Simulation summary

formula & symmetry & system & method & remark & result & measured \\
\hline
Mg11ZnSe12 & P3m1 & - & hybrid DFT (HSE06) & - & theoretical band gap 2.68 eV & - \\
tetragonal K2O2Pt & I4/mmm & - & r²SCAN+rVV10 & - & magnetic moment 0.00 μB per atom & - \\
Mg16SnSi7O32 & Cm & - & r²SCAN0 & - & formation energy -2.96 eV per atom & - \\
tetragonal AsW4 & P4/nmm & - & DFT (r2SCAN) & - & volume 16.9 Å³ per atom & - \\
monoclinic La3O7V2 & C2/m & - & DFT (r2SCAN) & - & largest atomic moment 1.65 μB; magnetisation 0.00 T; lead of parallel spins over the best other order -44 meV per magnetic atom & - \\
rhombohedral rhenium triboride (ReB3) & R-3m & - & DFT (r2SCAN) & - & theoretical band gap 0.00 eV & - \\
WO(P2O7) & C2/m & - & r²SCAN+rVV10 & - & shear modulus 44 GPa; Young's modulus 107 GPa & - \\
rhombohedral C7Cd3V14 & R3m & - & DFT (r2SCAN) & - & energy above competing phases 48 meV/atom; cohesive energy 5.53 eV/atom; states at Fermi level 0.63 per eV per atom & - \\
monoclinic Mo36N19 & C2/m & neutral nitrogen vacancy (VN), N-rich & DFT (r2SCAN) & - & formation energy 1.76 eV & - \\
hexagonal Hf2TaW3 & P63/mmc & (11-20) surface plane & DFT (r2SCAN) & - & surface energy 3.01 J/m² & - \\
trigonal Hf2N7Sc6 & P-3m1 & - & DFT (r2SCAN) & - & shear modulus 153 GPa; Young's modulus 368 GPa & - \\
silica sodalite (silicon dioxide) & - & element: O & DFT (r2SCAN) & - & mean screening shift of O 1s 3.81 eV & - \\
Ni12Zn9Sn2Ge & Pmmm & - & DFT (r2SCAN) & - & density 9.05 g/cm³; energy above competing phases 39 meV/atom; cohesive energy 3.52 eV/atom; states at Fermi level 0.51 per eV per atom & - \\
rhombohedral B4BiO12Sc3 & R32 & - & DFT (r2SCAN) & - & formation energy -2.95 eV per atom & - \\
Y2ZrN3 & I4/mmm & - & DFT (r2SCAN) & - & density 6.31 g/cm³; energy above competing phases 33 meV/atom; cohesive energy 6.66 eV/atom; states at Fermi level 0.18 per eV per atom & - \\
tetragonal GaHfZr2 & P4/mmm & - & DFT (r2SCAN) & - & bulk modulus 107 GPa & - \\
LiHF2 & R-3m & - & G₀W₀@r²SCAN & - & least direct gap by G0W0 from r2SCAN 13.92 eV; excess of the least direct gap over the band gap by G0W0 from r2SCAN 0.02 eV & - \\
triclinic F6GeTi & P1 & - & evGW0 from r²SCAN & - & least direct gap by evGW0 7.91 eV & - \\
monoclinic Cd3HgSe4Te2Zn2 & Pm & - & r²SCAN+rVV10 & - & magnetic moment 0.00 μB per atom & - \\
tetragonal BaLaSb & P4/nmm & - & r²SCAN+rVV10 & - & density 5.75 g/cm³; cohesive energy 4.14 eV/atom; states at Fermi level 0.667 per eV per atom & - \\
Na2CaMo6Se8 & P1 & - & DFT (r2SCAN) & - & volume 22.0 Å³ per atom & - \\
tetragonal BiCu2O2S2Tb & P4mm & (1 0 3) surface plane & DFT (r2SCAN) & may be polar & surface energy 0.71 J/m² & - \\
LiAgSe & F-43m & - & DFT (r2SCAN) & - & density 5.33 g/cm³; energy above competing phases 26 meV/atom; cohesive energy 3.08 eV/atom & - \\
orthorhombic Ni2Se3 & Pbcn & (1 0 0) surface plane, slab: large & learned potential, on a structure that it relaxed and DFT didn't & - & adsorption energy of O by a learned potential, on a structure that it relaxed and DFT didn't 2.22 eV; adsorption energy of OOH by a learned potential, on a structure that it relaxed and DFT didn't 4.55 eV; adsorption energy of O less that of OOH by a learned potential, on a structure that it relaxed and DFT didn't -2.33 eV & - \\
orthorhombic Mg2S2SeZn & Cmc21 & (0 1 0) surface plane & DFT (r2SCAN) & - & surface energy 0.54 J/m² & - \\
orthorhombic B3Co3Ga2 & Cmcm & - & DFT (r2SCAN) & - & formation energy -0.16 eV per atom & - \\
monoclinic arsenic selenide (As2Se3) & C2/m & (1 0 0) surface plane & r²SCAN+rVV10 & - & ionization energy 5.29 eV & - \\
orthorhombic O16Pd3Zn10 & Pmmm & - & hybrid DFT (HSE06) & - & formation energy -1.08 eV per atom & - \\
hexagonal titanium sesquisulfide (Ti2S3) & P63/mmc & - & r²SCAN+rVV10 & - & density 3.57 g/cm³; energy above competing phases 100 meV/atom; cohesive energy 5.38 eV/atom; states at Fermi level 0.39 per eV per atom & Ti2S3 (phase not stated): density = 3.56 g/cm³ (298 K) \\
rhombohedral I7Sc6TaTe7 & R32 & - & r²SCAN+D4 & the magnetic order is undecided & magnetic moment 0.10 μB per atom & - \\
tetragonal Cd5Te8Tl2 & I-4m2 & (1 1 2) surface plane & r²SCAN+rVV10 & - & surface energy 0.35 J/m² & - \\
monoclinic Cu2Pr4Te3 & C2/m & - & DFT (r2SCAN) & - & volume 28.8 Å³ per atom & - \\